DFT results

HSE06 on r2SCAN geometries gives an ordered alloy with N substituting for 1 of 16 Si atoms in silicon (space group Fd-3m, No. 227) (neutral Si15N cell of symmetry R3m, in shear on (111) along [11-2], other stresses relaxed) (remark: not checked against measurements; the structure may change to another form before the highest stress; the cell distorts with no load, and only one orientation of that was followed; earlier instabilities weren't tested) a theoretical shear strength estimated at the r2SCAN peak-stress strain of 5.89 GPa. DFT (PBEsol) gives indium oxide (space group Ia-3, No. 206) (bixbyite-type structure, in shear on (011) along [1-11], other stresses relaxed) (remark: the same calculation in r2SCAN missed its lab check; earlier instabilities weren't tested) an ideal shear strength (ISS) taken as the first peak in true stress of 11.9 GPa. DFT (PBEsol) predicts that gold (space group Fm-3m, No. 225) (in shear on (111) along [1-10], other stresses relaxed) (remark: the same calculation in r2SCAN missed its lab check; so low a stress is rough, and there may be a later peak) has an ideal shear strength (ISS) taken as the first peak in true stress of 0.86 GPa. RPBE predicts that titanium disilicide (space group P6_222, No. 180) (C40 structure, in shear on (0001) along [-12-10], other stresses relaxed) (remark: the same calculation in r2SCAN missed its lab check; in r2SCAN an instability sets in before the peak) has an ideal shear strength (ISS) taken as the first peak in true stress of 15.1 GPa. RPBE gives VSi2 (space group P6222) (C40 structure, in shear on (0001) along [01-10], other stresses relaxed) (remark: the same calculation in r2SCAN missed its lab check) an ideal shear strength (ISS) taken as the first peak in true stress of 21.6 GPa. HSE06 on r2SCAN geometries gives indium arsenide (space group F-43m, No. 216) (in shear on (111) along [-1-12], other stresses relaxed) (remark: the same calculation in r2SCAN missed its lab check) a theoretical shear strength estimated at the r2SCAN peak-stress strain of 7.17 GPa.